Calculations on a surface Al atom (bonded to 6 Ru and 4 Al, and to Ta of the adsorbate; 0.1 Å below the adsorbate-free surface's top heavy atom; one of 2 alike) beside intact adsorbed Ta(NMe2)5 on bare RuAl(110) (coverage 1.00 per nm²) with r2SCAN+rVV10 (remark: at best metastable, as a reacted form is lower) yield a minimum Al–Ru bond length of 2.51 Å, a maximum bond distance r_max(Al–Ru) of 2.64 Å, an Al-Al bond length (min) of 2.85 Å, a maximum bond distance r_max(Al–Al) of 2.97 Å and an Al–Ta bond length to the adsorbate of 3.17 Å.